DFT results

[DD-PBE0 on HSE06 geometries] β-Ga2O3, Ca_Ga–V_O center, charge +3, spin 1, on the Ga site with 4 O at a mean 1.84 Å and the O site with 3 Ga at a mean 1.91 Å, about C1 symmetry: net unpaired spin on all calcium atoms combined = -0.01 electrons, net unpaired spin on all gallium atoms combined = -0.04 electrons, net unpaired spin on all oxygen atoms combined = 2.05 electrons
[PBEsol on HSE06 geometries] monoclinic HfO2 (space group P2_1/c), Ca_Hf–Li_i center, spin-1/2 center with charge 0 and roughly C1 symmetry (remark: this charge is never the stable one): net unpaired spin on all calcium atoms combined = 0.01 electrons, net unpaired spin on all hafnium atoms combined = -0.03 electrons, net unpaired spin on all lithium atoms combined = 0.00 electrons, net unpaired spin on all oxygen atoms combined = 1.02 electrons